Simulation summary

Within DFT (r2SCAN), Na3Cu3OTe2 (P31m) is found to have a static dielectric constant κ of 14.5. Rb2Li2ZrTe4 (rubidium lithium zirconium telluride) (C2/m) was studied in DFT (r2SCAN), where its static dielectric constant κ equals 31.4.